r²SCAN on r²SCAN+rVV10 geometries run on a-Si3N4 surface at coverages of 4.3 nm⁻² for NH2 and 4.3 nm⁻² for NH, surface Si atom (bonded to 3 N, and to N of the adsorbate; 1.4 Å below the adsorbate-free surface's top heavy atom) beside intact adsorbed BuNH2, coverage = 0.86/nm2 (remark: one small patch, and a learned potential made the glass; the surface is metastable, as it has a lower form; a bond of the surface opens) finished: Si Bader charge (ground state) = 3.07 e, Bader charge on Si in the core-hole state, including the charge of the hole = 3.01 e
r²SCAN on r²SCAN+rVV10 geometries run on bare NiSi(010), in the setting Pnma, whose b is the shortest axis, surface Si atom (bonded to 4 Ni and Si, and to Cl of the adsorbate; 0.1 Å above the adsorbate-free surface's top heavy atom; one of 3 alike) beside reacted MoCl5 (split into Cl4Mo (on Ni and Si) and Cl (on Si)), coverage 0.89 per nm² (remark: the thin slab distorts; the surface is metastable, as it has a lower form; other products may be lower) finished: Si Bader charge (ground state) = 0.67 e, Bader charge on Si in the core-hole state, including the charge of the hole = -0.11 e, difference between the highest and lowest initial-state Si 2p3/2 shifts of like atoms = 0.11 eV
r²SCAN on r²SCAN+rVV10 geometries run on a-Al2O3 with OH coverage of 7.2 nm⁻², Si atom (bonded to F and 3 C) of intact adsorbed SiMe3F, coverage = 0.90/nm2 (remark: one small patch, and a learned potential made the glass; the surface is metastable, as it has a lower form) finished: Si Bader charge (ground state) = 2.90 e, Bader charge on Si in the core-hole state, including the charge of the hole = 2.13 e, extra electrons in the adsorbate's Bader volumes with the core hole relative to the ground state (overestimate of charge transfer) = 0.07
r²SCAN on r²SCAN+rVV10 geometries run on AlN(0001), with three F for every four top Al atoms, Si atom (in Cl3Si; bonded to 3 Cl, and to F of the surface) of reacted SiCl4 (split into Cl3Si (on F) and Cl (on Al)), coverage 1.00 per nm² (remark: the slab has an unscreened polarization field; other products may be lower) finished: Si Bader charge (ground state) = 2.99 e, Bader charge on Si in the core-hole state, including the charge of the hole = 2.60 e, extra electrons in the adsorbate's Bader volumes with the core hole relative to the ground state (overestimate of charge transfer) = 0.21
DFT-r2SCAN run on quartz (silicon(IV) oxide) (P3_221), interstitial Na atom, charge +1, atom: Si with 4 O at 1.59 to 1.64 Å, 2.9 Å from the defect finished: net Bader charge on Si in the ground state = 3.26 e, change in Si Bader charge relative to the perfect crystal = 0.00 e
r²SCAN on r²SCAN+rVV10 geometries run on pristine p(2×2)-reconstructed Si(100) with buckled dimers, surface Si atom (bonded to H and 3 Si; 0.3 Å below the adsorbate-free surface's top heavy atom) beside reacted AsH3 (split into AsH2 (on Si) and H (on Si)), coverage = 0.85/nm2 (remark: other products may be lower) finished: Si Bader charge (ground state) = 0.67 e, Bader charge on Si in the core-hole state, including the charge of the hole = -0.71 e
DFT-r2SCAN run on 4H-SiC (P63mc), Ta on Si's site, 4H polytype, charge +1, on the Si site with 4 C at 1.88 to 1.89 Å, atom: Si with 4 C at 1.88 to 1.90 Å, 3.2 Å from the defect finished: net Bader charge on Si in the ground state = 2.73 e, change in Si Bader charge relative to the perfect crystal = 0.00 e
r²SCAN on r²SCAN+rVV10 geometries run on adsorbate-free Rh (111) facet, Si atom (bonded to 3 C and Cl) of intact adsorbed SiMe3Cl, coverage = 1.01/nm2 (remark: at best metastable, as a reacted form is lower) finished: Si Bader charge (ground state) = 2.78 e, Bader charge on Si in the core-hole state, including the charge of the hole = 1.83 e, extra electrons in the adsorbate's Bader volumes with the core hole relative to the ground state (overestimate of charge transfer) = 0.48